Calculated properties

| Crystal | Symmetry | Theory | Remark | net magnetization [μ_B/atom] |
|---|---|---|---|---|
| Zr3Al2 | P42/mnm | DFT (PBEsol) | - | 0.0 |
| tetragonal LiZnInP$_2$ | P$\bar{4}$m2 | HSE06 hybrid DFT | - | 0.0 |
| CuSbTeS | Pnma | HSE06 hybrid DFT | - | 0.0 |
| tetragonal MgNiO$_2$ | I4$_1$/amd | r2SCAN+U | - | 0.0 |
| hexagonal Li$_3$Ge | P6$_3$/mcm | r2SCAN meta-GGA | - | 0.0 |
| monoclinic Cs$_3$RbPb$_2$Ge$_2$ | C2 | r2SCAN+rVV10 | - | 0.0 |
| CaSnSCl2 | Imm2 | r2SCAN+rVV10 | - | 0.0 |
| W3B5 | R32 | r2SCAN meta-GGA | - | 0.0 |
| rhombohedral Cu$_3$FeTa$_3$O$_{12}$ | R$\bar{3}$ | r2SCAN+U | the magnetic order is undecided | 0.1 |
| rhombohedral TiTaRe$_2$ | R$\bar{3}$m | r2SCAN meta-GGA | - | 0.0 |
| GeTeSe | I212121 | r2SCAN+rVV10 | - | 0.0 |
| tetragonal NaBa$_3$Hf$_2$Nb$_2$O$_{12}$ | P$\bar{4}$m2 | r2SCAN meta-GGA | - | 0.0 |